| crystal | symmetry | system | functional | remark | result |
|---|---|---|---|---|---|
| amorphous SiO2 with 2.1 OSiMe3 and 2.1 OH per nm² | - | O atom (in CH2O2; bonded to H and C; donating an H bond to O) of reacted HCOOH (turned into C2H5O2 (with CH3 from the slab, on Si)), surface concentration Γ = 0.69 nm⁻² | PBEsol ΔSCF on r2SCAN+rVV10 geometries | not checked against measurements; one small patch, and a learned potential made the glass; the surface is metastable, as it has a lower form; other products may be lower | BE(O 1s) − BE(O 1s of O bonded to H and C in gaseous HCOOH) -3.39 eV |
| InGaZnO4 in a low-density amorphous state at 5.53 g/cm³ | - | Ga atom (bonded to 4 O; to 5 O without the defect; 2.34 Å from the defect) at an O vacancy (charge 0; the missing O was bonded to 1 In, 2 Ga and 1 Zn; nearest metals Zn at 1.5 Å, Ga at 1.7 Å, Ga at 2.3 Å, In at 2.4 Å and Ga at 3.7 Å) | r2SCAN meta-GGA | such values missed their lab check; a learned potential made the glass | quadrupole interaction constant C_Q of the ⁷¹Ga nucleus 17.5 MHz; EFG asymmetry parameter η 0.54 |
| single O2 molecule in an interstitial position in amorphous In2O3 | - | adjacent to a void, where the charge 0 state is a triplet O2 molecule with no metal bound to either O, Fermi energy at the conduction band edge, relative to gaseous O2 | HISS | a learned potential made the glass; not checked against measurements, and a related check on crystals missed; without dispersion; one site in one model | E_form, charge state 0 1.25 eV; E_form, charge state -1 -0.09 eV; E_form, charge state -2 -0.84 eV |
| a shorted capacitor of polar (Pca21) Hf0.5Zr0.5O2 (001) between Mo(110) electrodes | - | 8 cation planes thick, ordered alloy, bcc Mo strained to fit the film, abrupt single-domain model, polarization counted from cubic fluorite, with 1/2 O removed for each outermost cation at its top interface, polarized toward the top interface | PBEsol on r2SCAN+rVV10 geometries | not checked against measurements; includes any change in the interface's reconstruction | uncorrected oxygen removal energy at the stoichiometric interface with respect to O2 at 0 K 4.48 eV per O removed |
| gaseous Al2Me6 | - | name: trimethylaluminium dimer | r2SCAN-D4//ωB97X-D3(BJ) | - | IE_ad 8.18 eV |
| Rh(111) with adsorbed RhI3 | - | - | detailed balance with unit sticking on optB88-vdW//rev-vdW-DF2 | the same calculation in rev-vdW-DF2 missed its lab check on binding energies | log10 of the thermal desorption rate constant k_des in s⁻¹ at 200 °C -48.7; log10 of the thermal desorption rate constant k_des in s⁻¹ at 300 °C -37.0; log10 of the thermal desorption rate constant k_des in s⁻¹ at 400 °C -28.9 |
| a-Al2O3 with a surface OH coverage of 7.2 per nm² | - | 1,2,4-triazole adsorbed, slab cell with a surface area of 1.11 nm² | rev-vdW-DF2//r2SCAN+rVV10 | not checked against measurements; includes a surface proton's move; one patch of a glass that a learned potential made; the slab has a lower form | molecular ΔE_ads (negative for binding) -1.46 eV |
| fcc-Cu(111)/I4/mmm-Pt2Si(112) interface | - | layers listed bottom to top, 16:4 commensurate supercell, up to 2.4% strain, close-packed directions misaligned by 10° between successive crystals | r2SCAN meta-GGA | this method missed its lab check; an idealized interface | work of adhesion between the lower Cu and the upper Pt2Si 2.50 J/m² |
| Cu(111) with adsorbed SiI(CH3)3 | - | - | optB88-vdW//rev-vdW-DF2 | the same calculation in rev-vdW-DF2 missed its lab check on binding energies | harmonic Gibbs free energy of adsorption at 10 Pa and 200 °C 0.44 eV; harmonic Gibbs free energy of adsorption at 10 Pa and 300 °C 0.68 eV; harmonic Gibbs free energy of adsorption at 10 Pa and 400 °C 0.92 eV |
| pair of neutral He and Ta atoms in vacuum | - | lowest state found, E(AB) − E(A) − E(B) | scalar-relativistic r2SCAN | not checked against measurements | potential energy of interaction with the atoms 0.35 Å apart 664.2 eV; potential energy of interaction with the atoms 0.4 Å apart 469.7 eV; potential energy of interaction with the atoms 0.45 Å apart 339.0 eV; potential energy of interaction with the atoms 0.5 Å apart 248.7 eV |
| wurtzite AlN | P63mc | P on Al's site, charge +2, no free-carrier scattering, 1e20 defects/cm³, averaged over directions | HSE06 (partly with r2SCAN force constants) + T-matrix and Boltzmann transport | the same calculation in r2SCAN missed its lab check on dopants that give free carriers | lattice thermal conductivity κ_L at 300 K in the mass-only approximation for defect scattering 334 W m⁻¹ K⁻¹ |
| rhodium silicide (RhSi) | P213, No. 198 | free-standing (111) slab, 1.08 nm thick,, 16 atomic layers thick, inequivalent surfaces, Rh termination on top, cleaved 0.81 Å above the next Si plane | RPBE on rescaled r2SCAN geometries | - | density of states at the Fermi level 0.551 states/(eV atom) |
| rearranged form of bare C54-TiSi2(001), after adsorbing 3.8 H per nm² | - | A = 1.57 nm² per surface cell | r2SCAN+rVV10 | - | ⟨q_Bader⟩ before modification, surface Si sites taking up 1 added H -0.61 e; ⟨q_Bader⟩ after modification, surface Si coordinated by 1 added H 0.12 e; mean length of the intact back bonds to Si, Ti before the modification (surface Si bonded to 1 H of the added atoms) 2.567 Å; mean length of the intact back bonds to Si, Ti after the modification (surface Si bonded to 1 H of the added atoms) 2.577 Å |
| tetragonal (P42/nmc) Hf0.5Zr0.5O2 with Y on 12.5% of the cation sites, Ge on 6.25% of the cation sites and compensating vacancies on 3.12% of the O sites | - | stress-free, one quasi-random Hf13Zr13Y4Ge2O62 cell | r2SCAN+rVV10 | - | effective coordination number of Y 7.3; mean interatomic distance from Y to its bonded neighbors 2.307 Å; effective coordination number of Hf 6.8; mean interatomic distance from Hf to its bonded neighbors 2.141 Å; effective coordination number of Zr 6.5; mean interatomic distance from Zr to its bonded neighbors 2.145 Å |
| the gas-phase oxidative addition Ir(acac)(CO) + CH3OH → IrH(CH3O)(acac)(CO) | - | acac: acetylacetonate | ωB97X-D3(BJ) | - | reaction entropy change ΔS at 298 K and a pressure of 1 bar -167.3 J/(mol K); zero-point vibrational energy contribution to the heat of reaction -1.5 kJ/mol |
| Si-terminated bare CoSi2(111) surface (outermost trilayer Si-Co-Si) | - | surface Co atom (bonded to 7 Si, and to C of the adsorbate; 0.2 Å below the adsorbate-free surface's top heavy atom; one of 2 alike) beside reacted Co2(CO)8 (split into 2 × C4CoO4 (on Co and Si)), surface concentration Γ = 0.91 nm⁻² | r2SCAN ΔSCF on r2SCAN+rVV10 geometries | its lab check passed, but had no case like this; its calibration, in a metal, may not carry over; other products may be lower | Co 2p3/2 binding energy (referenced to the Fermi level, calibrated to one measured line) 778.89 eV |
| gaseous SiMe3Cl | - | name: chlorotrimethylsilane | ωB97X-D3(BJ) | - | energy of zero-point vibrations 3.081 eV |
| HBr on the TiN(111) surface with a full monolayer of O substituting for the next N layer | - | coverage 1.08 × 10¹⁴ cm⁻², molecular state | rev-vdW-DF2 | not checked against measurements; an idealized termination | electronic adsorption energy ΔE_ads, exothermic negative -0.17 eV |
| a-HfO2 with a surface OH coverage of 6.7 per nm² | - | reaction [C2H5S]* + HfCp(NMe2)3 → NMe2* + [C2H5S]Hf(C5H5)(NMe2)2 (HfCp(NMe2)3 = (cyclopentadienyl)tris(dimethylamido)hafnium) at a full inhibitor layer of ethanethiol (bound by EtSH + OH* → C2H5S* + H2O; 3.3 per nm²), less one molecule per cell,, surface cell area 1.19 nm², p = 10 Pa | transition-state theory on rev-vdW-DF2//r2SCAN+rVV10 | not checked against measurements; a lower path may exist; from a constrained structure, not a true saddle; one patch of a glass that a learned potential made; the products lie above the transition state; with estimated vibrations | Arrhenius activation energy of the surface reaction starting from the adsorbed state at 250 °C 0.99 eV; log10 of the first-order rate constant for reaction of the adsorbed species, in s⁻¹, at 250 °C -1.5; lg(k_rev/s⁻¹), T = 250 °C 6.0; log10 of the reactive sticking probability at 250 °C -11.3 |
| the reaction Ru(tmm)(CO)2* → Ru(CO)2* + tmm* on Al-terminated RuAl(100) | - | tmm: trimethylenemethane | RPBE//rev-vdW-DF2 | a bond is so stretched that an adsorbate may be little more than its pieces | forward activation barrier from the adsorbed reactant 0.28 eV |
| the gas-phase dissociation RhHCl2 → RhHCl + Cl | - | - | r2SCAN-D4//ωB97X-D3(BJ) | not checked against measurements; a ground state's spin is unsure | BDE(0 K) 3.37 eV |
| rutile titanium dioxide | P42/mnm, No. 136 | Sc_Ti | HSE06 hybrid DFT | not checked against measurements | most positive stable charge state 1 e; lowest stable charge state -1 e |
| clean m-ZrO2(-111) | - | surface Zr atom (bonded to 6 O, and to N of the adsorbate; 1.3 Å below the adsorbate-free surface's top heavy atom) beside intact adsorbed pyridine, surface concentration Γ = 0.75 nm⁻² | HSE06 ΔSCF on r2SCAN+rVV10 geometries | its lab check passed, but had no case like this; less sure for a transition metal in a compound | Zr 3d5/2 binding energy shift relative to the substrate peak 0.00 eV |
| gas-phase reaction CH3NHCHCH2 → CH3NH2 + C2H2 | - | - | r2SCAN-D4//PBE0-D3(BJ) | not checked against measurements | reaction enthalpy at 298 K 180.0 kJ/mol |
| the gas-phase reaction ZrCl4 → ZrCl3 + Cl | - | - | a collision-limit estimate on ωB97M(2)//PBE0-D3(BJ) | not checked against measurements | common logarithm of an upper bound on the high-pressure-limit rate constant in s⁻¹ at 200 °C -34.9; common logarithm of an upper bound on the high-pressure-limit rate constant in s⁻¹ at 300 °C -25.8; common logarithm of an upper bound on the high-pressure-limit rate constant in s⁻¹ at 400 °C -19.4 |
| one N atom replacing one O atom in amorphous In-Ga-Zn oxide (In:Ga:Zn atomic ratio 5:1:6) | - | O site with d(O–Ga) = 1.82 Å and d(O–In) = 2.15, 2.16 Å in the defect-free cell | HISS | a learned potential made the glass; not checked against measurements, and a related check on crystals missed; one site in one model; may include the glass's own relaxation | (+/-) defect level below the bottom of the conduction band 0.51 eV; (+/-) defect level above the top of the valence band 2.59 eV |
| interstitial H in amorphous In-Ga-O with an In/Ga atomic ratio of 3/1 | - | sample #3, 180 atoms | r2SCAN meta-GGA | a learned potential made the glass; not checked against measurements; the RPA puts such levels lower in energy; the trap may ionise in a larger cell | (+1/-1) charge transition level below the conduction band minimum, between the most stable site of each charge state -1.21 eV |
| elementary step Mo(cyclo[CCHCHCHCH])(ads) → Mo(ads) + cyclo[CCHCHCHCH](ads) on the Mo(111) surface | - | - | RPBE//rev-vdW-DF2 | this method puts whole depositions too far uphill | reaction energy relative to isolated adsorbed species, without coadsorbate interactions 0.13 eV |
| CNC(CH3)NC adsorbed on Ru(0001) | - | - | rev-vdW-DF2 | - | nearest-neighbour C_ads–Ru_surf distance 2.03 Å; longest C-N bond length in the adsorbate 1.35 Å; d_C–C of the adsorbed species 1.49 Å; intra-adsorbate C–H bond length 1.10 Å |
| amorphous 2:1:1 indium-gallium-zinc oxide | - | O atom (neighbours Ga at 1.80 Å (which has 4 O), Zn at 1.96 Å (4 O), In at 2.12 Å (6 O); 3.21 Å from the defect) at interstitial H (charge -1; as H on metal; nearest metals Zn at 1.6 Å, In at 1.8 Å, In at 3.2 Å, In at 3.4 Å and Ga at 3.5 Å) | r2SCAN meta-GGA | not checked against measurements; a learned potential made the glass; usually not the lowest form at this charge; includes a lasting rearrangement of the glass; without the cell's charged background, about 0.2 eV higher per unit of positive charge; with the core hole its sign may differ | initial-state O 1s core-level binding energy shift relative to the O average in the defect-free film -0.42 eV; initial-state ΔBE(O 1s) vs. the same atom without the defect -0.58 eV |
| 4H-silicon carbide | - | B_Si–F_C complex, 4H polytype, charge 0, Cs symmetry, atom: the defect's B, with 3 C as neighbours | r2SCAN meta-GGA | - | on-site IFC along the stiffest principal axis (rest of the lattice fixed) 22.8 eV/Å²; on-site force constant along the intermediate principal axis (all other atoms fixed) 20.7 eV/Å²; on-site IFC (softest axis, other atoms fixed) 14.8 eV/Å² |
| InAs:Si (F-43m, N_Si = 5.6×10²⁰ cm⁻³, 3.12% of In sites) | - | periodically repeated neutral impurity, at the pure host's r2SCAN+rVV10 lattice constants, SOC not included | r2SCAN meta-GGA | not checked against measurements | band velocity renormalization v/v_undoped at the Fermi surface (corrected for Brillouin-zone folding) 0.96; unfolded spectral weight at the Fermi level 78 %; relative Si weight in the band's Fermi-surface states 2.6 %; projected weight of the undoped band on the atom to be replaced, at the Fermi surface 2.0 % |